Computed values

formula, space group, functional, remark, highest zone-center phonon frequency [cm-1]
orthorhombic Ti4ZnCd intermetallic, Pmmn, PBEsol, without LO-TO splitting, 275